Simulation summary

At the HSE06 hybrid DFT level, TiCdTeO6 [No. 149] shows an enthalpy of formation of -1.78 eV per atom.

According to r²SCAN+D4, the (101) surface of BeCu2I4 [I-42m] (21.0 Å film) has a surface energy per unit area of 0.21 J m-2.

At the HSE06 hybrid DFT level, a Cd-on-Mg substitution in InIr2Mg [No. 225] (1 in every 8 substituted) shows a density of electronic states g(E) within roughly 0.4 eV on either side of the Fermi level of 0.239 states/eV per atom.

At the HSE06 hybrid DFT level, Lu substituting for La in LaYIrZn [F-43m] (1 in 8) (remark: doubtful: it includes the strain energy of another functional's geometry) shows a ΔE_sub of -0.49 eV.

At the HSE06 hybrid DFT level, a (001)-oriented surface of SnCdTlKTe4 [No. 23] (thickness t = 12.7 Å) shows a VBM depth below vacuum of 5.92 eV.

At the DFT (PBEsol) level, a Mg-on-In substitution (site 1 of 6) in In6N3PAs2 [No. 156] (1 in every 18 substituted) shows a ΔE_sub of -0.64 eV.

At the r2SCAN meta-GGA level, LaFe2 [Fd-3m] shows a density of electronic states g(E) within roughly 0.4 eV on either side of the Fermi level of 0.840 states/eV per atom, a spin polarization near E_F of -40.63 % and a highest spin magnetic moment among all atomic sites of 2.667 μB.

At the B3LYP level, neutral interstitial Li in CuAgAsO4 [No. 82] (28-atom simulation cell) shows a calculated energy gap between occupied and unoccupied states of 0.000 eV, a total spin moment m_s of the cell of 3 μB and a highest spin magnetic moment among all atomic sites of 0.553 μB.

According to DFT-LDA, the neutral Na vacancy in NiNa2KO2 [No. 139] (30-atom simulation cell) has a density of electronic states g(E) within roughly 0.4 eV on either side of the Fermi level of 0.461 states/eV per atom, a spin polarization near E_F of -97.01 %, a total spin moment m_s of the cell of 6 μB and a highest spin magnetic moment among all atomic sites of 0.842 μB.

At the r2SCAN meta-GGA level, ZnInScN [No. 63] shows a mean separation ⟨d⟩ between indium and its 2 closest neighbors of 2.812 Å.

At the r²SCAN+SOC level, a (11-20)-oriented surface of ordered In0.2Ga0.2Al0.6Sb [No. 160] (thickness t = 6.6 Å) (remark: doubtful: it includes the strain energy of another functional's geometry) shows a surface energy per unit area of 0.59 J m-2.

At the PBEsol+D3(BJ) level, an I-on-Te substitution in TlKTe2 [No. 140] (1 in every 16 substituted) shows a calculated energy gap between occupied and unoccupied states of 0.000 eV.

At the HSE06 hybrid DFT level, a (100)-oriented surface of CuMgCa [No. 129] (thickness t = 4.2 Å) (remark: doubtful) shows a density of electronic states g(E) within roughly 0.2 eV on either side of the Fermi level of 0.420 states/eV per atom.

At the DFT (PBEsol) level, Zr2VCN2 [Imm2] shows an a of 3.144 Å, a lattice parameter b of 4.486 Å, a lattice parameter c of 9.402 Å, a mass density of 6.847 g/cm3, a mean nearest-neighbour (NN) spacing of 2.169 Å and a minimum interatomic distance of 2.070 Å.

At the r2SCAN meta-GGA level, a (001) film of Ca3InGa (about 8 Å thick ({110} on the underlying tetragonal axes), with Y for the outermost Ca) shows an E_vac − E_F of 3.49 eV.

At the mBEEF level, a (001)-oriented surface of Zn6Au2Pd [No. 12] (thickness t = 7.8 Å) (remark: doubtful) shows an E_vac − E_F of 4.70 eV.

According to MACE-MPA-0 (machine-learned potential), Cd5STe4 [I-4m2] has an average volume per atom of 34.4 Å^3/atom.

According to DFT (PBEsol), Bi substituting for Hf in Ba3Hf2ZrO9 [P-3m1] (1 in 6) has a calculated largest gap near E_F of 1.815 eV and a calculated energy gap between occupied and unoccupied states of 0.284 eV.

According to HISS, the (11-20) surface of Ti6GaC [R-3] (3.9 Å film) has a density of electronic states g(E) within roughly 0.2 eV on either side of the Fermi level of 0.660 states/eV per atom.

According to HSE06 hybrid DFT, Bi substituting for Sn in Mg2SnSiP4 [I-4] (1 in 8) has an a of 5.801 Å, a lattice parameter c of 10.92 Å, a doped-site bond distance d_avg, averaged over the 4 nearest neighbours of 2.673 Å and a ΔV_atom/V_atom of 0.700 %.

At the r²SCAN+D3(BJ) level, a Sb-on-Bi substitution (site 1 of 2) in BiS2 [No. 12] (1 in every 12 substituted) shows a ΔE_sub of 0.36 eV.

According to r2SCAN meta-GGA, Ni2ZrCaSb2 [No. 160] has an average volume per atom of 20.4 Å^3/atom.

At the OFR2 level, ZnPtBa [No. 194] (remark: doubtful: it includes the strain energy of another functional's geometry) shows an enthalpy of formation of -0.68 eV per atom.

At the PBEsol+D3 level, In substituting for Pb in Rb2PbO3 [Pnma] (1 in 4) (remark: doubtful) shows a calculated largest gap near E_F of 1.298 eV.